First-principles data

CoPd<sub>5</sub> in Cmmm, (100)-oriented surface, 3.8 Å slab | PBEsol | DOS within ~0.2 eV of E<sub>F</sub> 1.384 states/eV per atom | spin polarisation near the Fermi level -52.98 % | maximum spin magnetic moment on a single atom 2.266 μB
Sc<sub>6</sub>Sn<sub>2</sub>O in P-3m1, (0001)-oriented surface, 5.1 Å slab | PBEsol | surface energy γ 1.35 J m-2
Sr3BeN2O in P4/mmm | BEEF-vdW (remark: doubtful: it includes the strain energy of another functional's geometry) | E<sub>f</sub> -1.41 eV atom⁻¹
Ti<sub>2</sub>Sn<sub>2</sub>S<sub>5</sub>Se<sub>3</sub> in Cm, neutral tin-on-selenium antisite defect (Sn<sub>Se</sub>) (next to 2 Sn and 1 Ti), 24-site supercell, all Δμ = 0 relative to the elemental phases | r²SCAN+rVV10 (remark: doubtful: it includes the strain energy of another functional's geometry) | formation energy E<sub>f</sub> -0.04 eV
Rb<sub>2</sub>PdH<sub>4</sub> in P4<sub>2</sub>/mnm, (100)-oriented surface, 5.8 Å slab | AM05 (remark: doubtful: it includes the strain energy of another functional's geometry) | surface energy γ 0.18 J m-2
Co<sub>2</sub>PtSi<sub>2</sub> in P4/mbm | PBEsol (remark: without LO-TO splitting) | highest-frequency Γ mode without LO–TO splitting 422 cm-1
La<sub>2</sub>Rh<sub>2</sub>Au in P4/mbm | HSE06 (remark: doubtful: it includes the strain energy of another functional's geometry) | E<sub>f</sub> -0.85 eV atom⁻¹
Ca<sub>2</sub>Pd<sub>3</sub>AuSi<sub>4</sub> in P-4m2, gold-site copper (Cu<sub>Au</sub>), 1 of 4 replaced | r2SCAN | a 4.217 Å | length of lattice vector c 9.872 Å | average bond length at the dopant site (4 nearest neighbors) 2.407 Å | relative change in volume per atom -0.937 %
C15 LaRh<sub>2</sub> in Fd-3m, rhodium-site silver (Ag<sub>Rh</sub>), 1 of 16 replaced | HSE06 | substitutional energy 1.11 eV
Hf5TiN6 in R32 | r2SCAN | a 5.391 Å | length of lattice vector c 16.16 Å
Zr2N in I41/amd, (001) surface, 11.9 Å film | MS1 | work function 3.16 eV
TaNbW<sub>6</sub> in Imm2, (100)-oriented surface, 7.9 Å slab | vdW-DF2 | DOS within ~0.2 eV of E<sub>F</sub> 0.938 states/eV per atom
Pd6Pt2Zn3Cd in I4mm | r2SCAN | atomic volume 14.8 Å³ per atom
Cd<sub>4</sub>HgS<sub>3</sub>Se<sub>2</sub> in R3m, (010)-oriented surface, 8.4 Å slab | HSE12s | E<sub>vac</sub> − E<sub>CBM</sub> 4.19 eV
Zr<sub>3</sub>MnAl<sub>3</sub>Si<sub>2</sub> in P-62m, (10-10)-oriented surface, 17.0 Å slab | HSE06 (remark: doubtful: it includes the strain energy of another functional's geometry) | surface energy γ 1.73 J m-2
ZrIrPt<sub>2</sub> in P4/mmm, zirconium-site niobium (Nb<sub>Zr</sub>), 1 of 8 replaced | PBEsol | DOS within ~0.4 eV of E<sub>F</sub> 0.499 states/eV per atom
γ-TiAl in P4/mmm | r2SCAN | a 2.810 Å | length of lattice vector c 4.066 Å; vs observed: TiAl (tetragonal P4/mmm): a = 2.826, c = 4.074 Å (phase in multiphase Dy-doped Ti-Al alloy, XRD Rietveld refinement)
L10 NbIr, iridium-site lithium (Li<sub>Ir</sub>), 1 of 16 replaced | rMS-RPBEl (remark: doubtful: it includes the strain energy of another functional's geometry) | substitutional energy 1.82 eV
La<sub>2</sub>Ir<sub>4</sub>Ge<sub>3</sub>Si in C222, germanium-site gallium (Ga<sub>Ge</sub>) (4-fold site), 1 of 9 replaced | vdW-DF-cx | DOS within ~0.4 eV of E<sub>F</sub> 0.550 states/eV per atom
Hf5ZnSb3 in P63/mcm | PBEsol | DOS within ~0.4 eV of E<sub>F</sub> 0.471 states/eV per atom
YFePd<sub>6</sub> in P4/mmm, yttrium-site strontium (Sr<sub>Y</sub>), 1 of 4 replaced | r2SCAN | a 4.015 Å | length of lattice vector c 7.926 Å | average bond length at the dopant site (12 nearest neighbors) 2.950 Å | relative change in volume per atom 1.066 %
CuV<sub>2</sub>F<sub>12</sub> in P-1, 2D form, 2-layer slab | HSE06+D3(BJ) | computed E<sub>g</sub> 3.58 eV
V3Rh7 in C2/m, (110) surface, 14.5 Å film | vdW-DF3-opt2 | work function 4.93 eV
Ca<sub>3</sub>HfZr<sub>2</sub>N<sub>6</sub> in C2/m, nitrogen-site arsenic (As<sub>N</sub>) (next to 3 Ca, 2 Hf and 1 Zr), 1 of 18 replaced | RS-DDH | computed widest DOS gap near the Fermi level E<sub>F</sub> 0.976 eV | computed occupied-unoccupied gap 0.976 eV
Na3NiF6 in P21/c | PBEsol | DOS within ~0.4 eV of E<sub>F</sub> 0.216 states/eV per atom | spin polarisation near the Fermi level 90.79 % | maximum spin magnetic moment on a single atom 0.764 μB
ilmenite-type MgGeO3 in R-3, C substituting for Ge, 1 in 8 | vdW-DF-cx (remark: doubtful: it includes the strain energy of another functional's geometry) | substitutional energy 3.38 eV
V<sub>9</sub>Mo<sub>2</sub> in C2/m, (110)-oriented surface, 11.9 Å slab | r²SCAN+SOC | DOS within ~0.2 eV of E<sub>F</sub> 1.281 states/eV per atom
La<sub>8</sub>AgCu<sub>2</sub> in C2/m, (110)-oriented surface, 14.8 Å slab | HISS | computed E<sub>g</sub> 0.00 eV
Cu<sub>3</sub>Al<sub>5</sub> in C2/m, (100)-oriented surface, 13.9 Å slab | MS-PBEl (remark: doubtful: it includes the strain energy of another functional's geometry) | surface energy γ 1.17 J m-2
SrMg<sub>2</sub>Rh in R3m | PET-MAD-S 1.6 (machine-learned potential) | atomic volume 26.0 Å³ per atom
Hg<sub>2</sub>Zn<sub>3</sub>S<sub>3</sub>Se<sub>2</sub> in R3m, selenium-site bromine (Br<sub>Se</sub>) (site 1 of 2), 1 of 8 replaced | LDA | computed occupied-unoccupied gap 0.000 eV
SiTe in Cmc2<sub>1</sub>, 2D form, 3-layer slab | SCAN+rVV10 | cleaving energy 0.28 J m-2